First-principles data

crystal, symmetry, theory, remark, E_f [eV per atom]
MgLi6Zn, No. 123, r²SCAN, -, -0.05
TaRuO4, P21/c, MACE-MPA-0 (machine-learned potential), -, -1.96
Ta3Nb4P7, No. 12, MS2, doubtful: it includes the strain energy of another functional's geometry, -0.56
In3Al3P2Sb4, No. 156, LDA, doubtful: it includes the strain energy of another functional's geometry, -0.18